DFT results

Task: estimate the BEEF-vdW result for MgAl2Se4 [Ima2] (Ima2 order).
Answer: E − E(P4̄2m ordering) 28.61 meV atom⁻¹

Q: What does PBEsol give for LiAg₂TaSe₄ [Ima2, No. 46]?
A: The E − E(P4̄2m ordering) is 212.3 meV atom⁻¹.